Calculated properties

r2SCAN+rVV10 run on amorphous Al3O3N, one triplet O2 molecule, at one cell's lowest site, centred 2.18 Å from the nearest atom of the undisturbed glass, closest contact O to Al 2.16 Å, at rest (remark: a learned potential made the glass; the search can miss sites where the gas takes an electron or reacts; the gas is partly an ion, which semilocal DFT favours; another electronic state may be lower) finished: overall charge on the molecule by Bader partitioning = -0.32 e, proportion of the isolated molecule's spin that remains localised on it = 0.86, intramolecular bond distance = 1.250 Å, Δr_max of the host atoms = 0.34 Å, ΔE_strain of the amorphous host = 0.39 eV
r2SCAN+rVV10 run on a-Y₂Si₂O₇, one N2 molecule, at one cell's bottleneck, in a ring of 3 Y, 2 Si and 5 O atoms, centred 1.74 Å from the nearest atom of the undisturbed glass, closest contact N to O 2.27 Å, at the transition state (remark: a learned potential made the glass; bonds of the glass change; a lower path may be missing) finished: overall charge on the molecule by Bader partitioning = -0.11 e, intramolecular bond distance = 1.121 Å, Δr_max of the host atoms = 0.72 Å, ΔE_strain of the amorphous host = 1.36 eV